## 2H-AlN, C_{N}–O_{N}, charge -1, spin 1/2, about Cs symmetry, nucleus: Al with 3 N at 1.90 to 1.95 Å and 1 O at 2.02 Å, with the most spin, mean of 2 alike
HSE results
remark: this charge is never the stable one; the isotropic part lacks core polarization
isotropic ²⁷Al hyperfine coupling a: 212 MHz
axial ²⁷Al hyperfine coupling b (A∥ = a + 2b): 18.1 MHz

## alpha-Al2O3 [R-3c], Ga_{Al}–Hf_{Al}, charge 0, spin 1/2, about C3 symmetry, nucleus: Al with 6 O at 1.80 to 2.00 Å, 3.79 Å from the atom with the most spin, mean of 3 alike
HSE results
remark: this charge is never the stable one; the isotropic part lacks core polarization
isotropic ²⁷Al hyperfine coupling a: 11.4 MHz
axial ²⁷Al hyperfine coupling b (A∥ = a + 2b): 0.79 MHz